1. H interstitial in amorphous In-Ge-O (In:Ge = 5:1), electron chemical potential at the CBM, 18 sampled sites that can bind excess electrons: HSE06 (remark: a learned potential made the glass; not checked against measurements) percentage of sites with q = +1 as the lowest-energy charge state 100 %